Compound	Functional	Partial charge on the product's molybdenum atom (Hirshfeld scheme) [e]
gas-phase CH₃OH activation by MoBr₄ through oxidative addition to yield MoH(CH₃O)Br₄	ωB97X-D3(BJ)	0.62